{"compound": "stibnite antimony trisulfide", "system": "substitutional As impurity at the S site (2-fold site), 1 in 24", "method": "HSE06+D3", "lattice parameter a [Å]": 11.57, "cell parameter along the b axis [Å]": 3.820, "unit-cell edge length c [Å]": 11.26, "doped-site bond distance d_avg, averaged over the 2 nearest neighbours [Å]": 2.668, "relative change in mean atomic volume [%]": 0.679}
{"compound": "K₂CdGeSe₄", "space_group": "I4̄2m", "method": "LDA", "remark": "doubtful: it includes the strain energy of another functional's geometry", "ΔEf [eV per atom]": -0.78}
{"compound": "Fe3As", "space_group": "Pm-3m", "system": "(111) surface, 8.3 Å film", "method": "MS-B86bl", "density of states within about 0.2 eV of the Fermi energy [states/eV per atom]": 0.762, "spin polarization near the Fermi level [%]": -5.05, "maximum spin magnetic moment on a single atom [μ_B]": 2.588}
{"compound": "MgRh₄Zn₂In", "space_group": "P4/mmm", "system": "substitutional Au impurity at the Mg site, 1 in 4", "method": "SevenNet-0 (machine-learned potential)", "substitutional energy [eV]": 1.80}
{"compound": "ordered Cd₀.₃₇₅Hg₀.₅Zn₀.₁₂₅Te", "space_group": "Pm", "method": "M06-SX", "calculated width of the largest electronic gap close to EF [eV]": 0.724, "calculated HOMO-LUMO energy gap ΔEHL [eV]": 0.724}
{"compound": "tolovkite (IrSbS)", "system": "(001) surface, 15.1 Å film", "method": "TASK", "ionisation energy [eV]": 4.94}
{"compound": "CaH2O2", "space_group": "P-3m1", "system": "neutral H vacancy, 70-atom cell", "method": "PBEsol", "net spin magnetic moment per cell [μ_B]": 1, "maximum spin magnetic moment on a single atom [μ_B]": 0.789}
{"compound": "Ti₂Ru₃Ga", "space_group": "P3̄m1", "system": "neutral Ru vacancy (next to 3 Ga and 5 Ti), 36-atom cell, from the pure elements", "method": "r2SCAN", "defect formation enthalpy ΔHf [eV]": 2.38}
{"compound": "ordered InP₀.₆Sb₀.₄(100) slab", "space_group": "C2", "system": "14.5 Å film", "method": "r2SCAN", "mean NN distance [Å]": 2.623, "distance between the top and bottom atomic planes of the slab [Å]": 14.19, "minimum nearest-neighbour distance [Å]": 2.541}
{"compound": "V₂In(100) slab", "space_group": "I4/mmm", "system": "6.3 Å film", "method": "LDA", "work function Φ [eV]": 3.91}
{"compound": "CrFe₅Pd₂", "space_group": "I4/mmm", "method": "PBEsol", "remark": "doubtful", "calculated band gap [eV]": 0.00}
{"compound": "LuRhSn", "space_group": "P31m", "system": "neutral Lu vacancy, 27-atom cell", "method": "HSEsol", "density of states within about 0.4 eV of the Fermi energy [states/eV per atom]": 0.430}